[r²SCAN] diamond cubic silicon (No. 227), vanadium in an interstitial position, +2 charge state with 3 unpaired e⁻: nearest-neighbor V–Si distance (4 Si atoms) = 2.46 Å, spring constant along the V–Si axis for each of the 4 nearest Si atoms = 4.8 eV/Å², interatomic distance r between V and its 5th–10th closest Si atoms = 2.75 Å, radial spring constant between vanadium and the 5th to 10th closest silicon atoms = 2.1 eV/Å²